DFT results

Calculations on the removal of one surface atom as SiF4(g) on Si(100)-(2×1), with one Br on each dimer atom, after replacing 5.1 Br per nm² by F (1.18 nm² cell) with HSE06//r²SCAN+rVV10 (remark: not checked against measurements; an upper bound) yield an energy cost of removal at the easiest site found, with any ligands abstracted from the surface of 4.44 eV. With RPBE//r²SCAN+rVV10, we obtain for the reaction CH3* + H* → CH4(g) (recombinative desorption) at two bonded surface atoms (Ga-CH3 and P-H) on GaP(110), otherwise clean (1.25 nm² supercell) (remark: not checked against measurements) a reaction energy ΔE with the products at infinite separation of -0.38 eV, a reaction energy to the bound products, pre-desorption of -0.23 eV and a gaseous product desorption energy of -0.15 eV.